PBEsol run on AgLaMg2 in #216 finished: average DOS within approximately ±0.4 eV of the Fermi level = 0.576 states/eV per atom
r2SCAN+rVV10 run on Zn7V in #225, Hf(V) defect, 1/4 substitution finished: average DOS within approximately ±0.4 eV of the Fermi level = 0.388 states/eV per atom